Formula; Symmetry; Theory; Result
La6Ir2AsSe3; #12; r²SCAN+rVV10; "interband ε2 at 0.5 eV 33; interband ε2 at 0.75 eV 25; interband ε2 at 1 eV 10; interband ε2 at 1.25 eV 4.9; interband ε2 at 1.5 eV 3.6; interband ε2 at 2 eV 3.4"
TaNi2Cu intermetallic; #59; DFT (r2SCAN); "interband ε2 at 0.5 eV 28; interband ε2 at 0.75 eV 28; interband ε2 at 1 eV 25; interband ε2 at 1.25 eV 27; interband ε2 at 1.5 eV 26; interband ε2 at 2 eV 26"
iridium palladium antimonide (IrPdSb); #11; DFT (r2SCAN); "interband ε2 at 0.5 eV 39; interband ε2 at 0.75 eV 30; interband ε2 at 1 eV 18; interband ε2 at 1.25 eV 19; interband ε2 at 1.5 eV 25; interband ε2 at 2 eV 26"
La2NiPt4Ga3 intermetallic; #115; DFT (r2SCAN); "interband ε2 at 0.5 eV 97; interband ε2 at 0.75 eV 52; interband ε2 at 1 eV 40; interband ε2 at 1.25 eV 32; interband ε2 at 1.5 eV 28; interband ε2 at 2 eV 15"
zirconium zinc silicide (ZrZnSi); #187; DFT (r2SCAN); "interband ε2 at 0.5 eV 63; interband ε2 at 0.75 eV 42; interband ε2 at 1 eV 31; interband ε2 at 1.25 eV 26; interband ε2 at 1.5 eV 23; interband ε2 at 2 eV 20"
Th2RhB10; Pbam; DFT (r2SCAN); "interband ε2 at 0.5 eV 47; interband ε2 at 0.75 eV 26; interband ε2 at 1 eV 21; interband ε2 at 1.25 eV 20; interband ε2 at 1.5 eV 17; interband ε2 at 2 eV 11"
Sc6Ni16Ga7 intermetallic; #225; DFT (r2SCAN); "interband ε2 at 0.5 eV 105; interband ε2 at 0.75 eV 47; interband ε2 at 1 eV 25; interband ε2 at 1.25 eV 26; interband ε2 at 1.5 eV 26; interband ε2 at 2 eV 16"
Zr3GeCN; #164; DFT (r2SCAN); "interband ε2 at 0.5 eV 64; interband ε2 at 0.75 eV 49; interband ε2 at 1 eV 40; interband ε2 at 1.25 eV 35; interband ε2 at 1.5 eV 30; interband ε2 at 2 eV 20"
tantalum tin arsenide (Ta12Sn3As); #47; DFT (r2SCAN); "interband ε2 at 0.5 eV 62; interband ε2 at 0.75 eV 43; interband ε2 at 1 eV 29; interband ε2 at 1.25 eV 26; interband ε2 at 1.5 eV 30; interband ε2 at 2 eV 28"
Mg3Rh2Pt intermetallic; #123; DFT (r2SCAN); "interband ε2 at 0.5 eV 79; interband ε2 at 0.75 eV 36; interband ε2 at 1 eV 30; interband ε2 at 1.25 eV 21; interband ε2 at 1.5 eV 17; interband ε2 at 2 eV 14"
CaAgGa intermetallic; #44; DFT (r2SCAN); "interband ε2 at 3 eV 7.8; interband ε2 at 5 eV 4.6"
CaPdPb intermetallic; #189; DFT (r2SCAN); "interband ε2 at 3 eV 8.6; interband ε2 at 5 eV 5.6"